DFT results

With r2SCAN+rVV10, we obtain for HCOOH adsorbed on bare wurtzite ZnO(10-10) (coverage 0.75 per nm², intact) (remark: at best metastable, as a reacted form is lower in r2SCAN+rVV10) a shortest O(adsorbate)-Zn(surface) bond length of 1.97 Å, a shortest C(adsorbate)-O(surface) bond length of 1.47 Å, a r_min(H···O), hydrogen bond O–H···O with adsorbate as H donor of 2.18 Å, a largest adsorption-induced change in C-O bond length of 0.120 Å, a largest adsorption-induced change in O-H bond length of 0.010 Å and a largest adsorption-induced change in C-H bond length of 0.005 Å.